First-principles data

Task: estimate the DD-PBE0 on HSE06 geometries result for Hg on Sn's site in rutile SnO2 (space group P42/mnm) (charge +1, spin 1/2, about C2h symmetry, nucleus: Hg with 6 O at 2.04 to 2.21 Å, part of the defect, 2.21 Å from the atom with the most spin) (remark: the isotropic part lacks core polarization).
Answer: Fermi contact hyperfine coupling of ¹⁹⁹Hg -1114 MHz and anisotropic ¹⁹⁹Hg hyperfine constant b (A∥ = a + 2b) 93.8 MHz

Q: What does rev-vdW-DF2 give for MoO2I2 adsorbed on Mo(110) precovered with 7.1 CH3 per nm² (1.12 nm² cell) (remark: this method missed its lab check on clean surfaces)?
A: The chemisorption or physisorption energy (negative if bound) is -3.32 eV.

Q: What does r2SCAN ΔSCF on r2SCAN+rVV10 geometries give for an N atom (in C6H18N3Ta; bonded to 2 C and Ta; one of 3 alike) of the adsorbed product of the step O-H* + O-Ta(NMe2)4* → (O)2Ta(NMe2)3* + HNMe2 (earlier: Ta(NMe2)5 binds at O-H and loses NMe2 as HNMe2) on amorphous SiO2 with 4.1 OH per nm² (coverage 0.69 per nm²) (remark: its lab check passed, but had no case like this; one small patch, and a learned potential made the glass; the surface is metastable, as it has a lower form; the product may have lower forms)?
A: The N 1s core-level binding energy (CLBE, from the surface's pre-adsorption vacuum level, aligned to one measured peak) is 403.73 eV.

Q: What does HSE06 give for a substitutional Nb impurity at the Hf site next to a substitutional S impurity at the O site in monoclinic HfO2 (charge 0, spin 1/2, on the O site with 3 Hf at a mean 2.08 Å, about C1 symmetry, nucleus: Hf with 6 O at 2.04 to 2.34 Å and 1 S at 2.38 Å, 4.41 Å from the atom with the most spin)?
A: The site spin magnetisation (Voronoi-cell integration) is 0.009 electrons, the s contribution to the site's PAW-sphere spin magnetisation is 0.001 electrons, the atomic p spin population ρp (PAW sphere) is 0.001 electrons and the d-orbital spin population in the atom's PAW sphere is 0.006 electrons.

Q: What does r2SCAN+rVV10 give for the etch step (*N)(*O)2SiF + HCl(g) → (*O)2SiClF···*NH (HCl adding across the Si-N back bond) on non-crystalline Si2N2O with functional groups at areal densities of 1.7 nm⁻² (NH2), 3.4 nm⁻² (OH) and 3.4 nm⁻² (NH) (at the Si that starts bonded to F at 1.59, O at 1.62, O at 1.62 and N at 1.70 Å, 1.18 nm² cell) (remark: not checked against measurements; one patch of a glass that a learned potential made; one site of one small amorphous model; the surface is metastable, as it has a lower form)?
A: The reaction energy from separated reactants to product at the most favorable site found is -0.32 eV.

Q: What does rev-vdW-DF2 give for adsorbed SiH4 reacting with adsorbed Cl to give adsorbed SiH3 plus adsorbed HCl on the Si-terminated (10-12) surface of TaSi2 precovered with 9.2 Cl per nm² (1.53 nm² cell) (remark: this method missed its lab check on clean surfaces' barriers; the surface itself rearranges; the layer rearranges into a higher form than its reference, and a lower one may exist; the layer has a lower arrangement that the search missed; the barrier may be too high, as the path starts above the reactants' lowest state; may include a further rebuilding of the surface; the layer is metastable; only an estimate, as no saddle converged)?
A: The reverse barrier referenced to the products adsorbed separately is 2.83 eV.

Q: What does PBEsol + Landauer transport give for the (42-61) twin boundary in WC-type TaN (remark: the same calculation in r2SCAN missed its lab check on pure metals' clean boundaries; sensitive to the cell, as the crystal has few channels)?
A: The resistance-area product is 60.7 fΩ m², the 1 − T̄ (T̄ = mean electron transmission probability) is 73.2 % and the G/A (Landauer) is 0.01207 ×10¹⁵ S/m².

Q: What does r2SCAN+rVV10 give for the etch step (*Si)2(*SiCl)SiCl + Br(g) → Si-Br-Si, with the radical bridging the two atoms whose bond has parted (Br• breaking the Si-Si dimer bond) on dimer-reconstructed Si(100)-(2×1) surface with each dimer atom capped by one Cl (1.18 nm² cell) (remark: other bonds change too; the saddle covers only part of the step; without the halogen atom's spin-orbit coupling)?
A: The ZPE correction to ETS (referenced to separated reactants) is 0.00 eV.

Task: estimate the ωB97M-V/SMD//B3LYP-D4 result for OH⁻ attack on a SiF3-NHSi(CH3)3 cluster representing SiCN with Si–N bond rupture in aqueous medium (3 further explicit waters, etchant at 1 mol/L, associative path) (remark: this method missed its lab check).
Answer: ΔG(TS4) vs. separated reactants (Si–N cleavage, 25 °C) -27.0 kJ mol⁻¹ and G(product complex) − G(separated reactants) at 25 °C -86.8 kJ mol⁻¹

Task: estimate the HSE06 on r2SCAN+rVV10 geometries result for antipolar orthorhombic (Pbca) HfO2 doped with 6.25 cat.% Ho, charge-compensated by oxygen vacancies on 1.56% of the O sites (stress-free, one quasi-random Hf30Ho2O63 cell) (remark: not checked against measurements; 4f levels left out).
Answer: theoretical Eg (counting any defect levels) 5.49 eV

Task: estimate the DD-r2SCAN + one-dimensional multiphonon theory with HSE06 coupling result for a substitutional Hg impurity at the Al site in sapphire (Al2O3) (net spin 1 μB at charge +2 and 2 μB at charge +1) (remark: other routes probably dominate; depends on where the coupling is taken; such values missed their lab check badly, and real capture can be far faster).
Answer: σp (direct multiphonon, 300 K, q = +1) 9.6e-21 cm²

Q: What does ωB97M-V/SMD//B3LYP-D4 with 12 explicit outer waters give for aqueous [Zr(C2H4NO2)2(OH)3]⁻ (pentagonal bipyramidal, singlet, ligand bound by 2 amine N and 2 carboxyl O; ligand, in any protonation state: glycinate)?
A: The combined IAO charge of all outer-sphere H2O molecules is -0.43 e.